Computed values

We ran r2SCAN on stannite-type Cu2HgGeS4 and found that its thermal expansion at 300 K (a) is 11.4 ppm/K, its thermal expansion at 300 K (b) is 11.4 ppm/K and its thermal expansion at 300 K (c) is 8.6 ppm/K.